Simulation summary

## Ti-Zn-Ga compound Ti2Zn2Ga (#65)
DFT (r2SCAN) results
ħω_p (intraband, unscreened): 4.55 eV
minimum Drude plasma frequency over polarization directions: 3.82 eV
lowest volume plasmon energy Ep: 14.88 eV
plasmonic FOM (−Re ε/Im ε) at 633 nm: 0.24
solar absorptance at zero transmittance: 39 %
T_lum (film thickness 10 nm): 28 %

## scandium indium nitride Sc7In3N2 (#65)
DFT (r2SCAN) results
ħω_p (intraband, unscreened): 2.09 eV
minimum Drude plasma frequency over polarization directions: 1.76 eV
lowest volume plasmon energy Ep: 14.00 eV
solar absorptance at zero transmittance: 52 %
T_lum (film thickness 10 nm): 26 %
width of the hyperbolic region: 0.00 eV

## VPdAl2 (P4/mmm)
DFT (r2SCAN) results
ħω_p (intraband, unscreened): 2.92 eV
minimum Drude plasma frequency over polarization directions: 2.59 eV
lowest volume plasmon energy Ep: 17.56 eV
solar absorptance at zero transmittance: 44 %
T_lum (film thickness 10 nm): 17 %
width of the hyperbolic region: 0.00 eV

## Zr-Pd-Pt-Al compound Zr2PdPtAl2 (#187)
DFT (r2SCAN) results
ħω_p (intraband, unscreened): 5.17 eV
minimum Drude plasma frequency over polarization directions: 3.44 eV
lowest volume plasmon energy Ep: 16.18 eV
plasmonic FOM (−Re ε/Im ε) at 633 nm: 0.22
solar absorptance at zero transmittance: 40 %
T_lum (film thickness 10 nm): 28 %

## Pt-Cu-Al compound PtCuAl (#43)
DFT (r2SCAN) results
ħω_p (intraband, unscreened): 4.79 eV
minimum Drude plasma frequency over polarization directions: 3.19 eV
lowest volume plasmon energy Ep: 18.74 eV
plasmonic FOM (−Re ε/Im ε) at 633 nm: 0.21
solar absorptance at zero transmittance: 42 %
T_lum (film thickness 10 nm): 27 %

## W-Mn-Ru-Ga compound WMnRuGa (#216)
DFT (r2SCAN) results
ħω_p (intraband, unscreened): 2.40 eV
lowest volume plasmon energy Ep: 22.94 eV
solar absorptance at zero transmittance: 42 %
T_lum (film thickness 10 nm): 7 %
average interband dielectric loss factor ε″ over the 800–2500 nm band: 7.3

## Cr23C6 (Fm-3m)
DFT (r2SCAN) results
ħω_p (intraband, unscreened): 0.96 eV
minimum Drude plasma frequency over polarization directions: 0.79 eV
lowest volume plasmon energy Ep: 13.03 eV
solar absorptance at zero transmittance: 41 %
T_lum (film thickness 10 nm): 14 %
average interband dielectric loss factor ε″ over the 800–2500 nm band: 47

## Zr-Ti-Nb compound ZrTi2Nb (#51)
DFT (r2SCAN) results
ħω_p (intraband, unscreened): 3.44 eV
minimum Drude plasma frequency over polarization directions: 2.60 eV
lowest volume plasmon energy Ep: 9.66 eV
plasmonic FOM (−Re ε/Im ε) at 633 nm: 0.25
solar absorptance at zero transmittance: 36 %
T_lum (film thickness 10 nm): 20 %

## Ca-Pd-Cu compound Ca3PdCu8 (#160)
DFT (r2SCAN) results
ħω_p (intraband, unscreened): 4.11 eV
minimum Drude plasma frequency over polarization directions: 3.90 eV
lowest volume plasmon energy Ep: 9.35 eV
plasmonic FOM (−Re ε/Im ε) at 633 nm: 0.64
solar absorptance at zero transmittance: 31 %
T_lum (film thickness 10 nm): 35 %

## Hf-Cu-Ga compound Hf2Cu3Ga (#69)
DFT (r2SCAN) results
ħω_p (intraband, unscreened): 4.74 eV
minimum Drude plasma frequency over polarization directions: 3.72 eV
lowest volume plasmon energy Ep: 15.60 eV
plasmonic FOM (−Re ε/Im ε) at 633 nm: 0.24
solar absorptance at zero transmittance: 42 %
T_lum (film thickness 10 nm): 30 %

## Ni3GeAs (Pmmn)
DFT (r2SCAN) results
ħω_p (intraband, unscreened): 4.47 eV
minimum Drude plasma frequency over polarization directions: 3.74 eV
lowest volume plasmon energy Ep: 19.41 eV
plasmonic FOM (−Re ε/Im ε) at 633 nm: 0.21
solar absorptance at zero transmittance: 42 %
T_lum (film thickness 10 nm): 35 %

## Zr2Cu2Ga (Immm)
DFT (r2SCAN) results
ħω_p (intraband, unscreened): 4.23 eV
minimum Drude plasma frequency over polarization directions: 3.69 eV
lowest volume plasmon energy Ep: 15.14 eV
plasmonic FOM (−Re ε/Im ε) at 633 nm: 0.41
solar absorptance at zero transmittance: 39 %
T_lum (film thickness 10 nm): 30 %